Calculated properties

GaIn$_{3}$SeS$_{5}$ (P3m1, #156)
functional: r²SCAN
average volume per atom: 23.6 Å³ per atom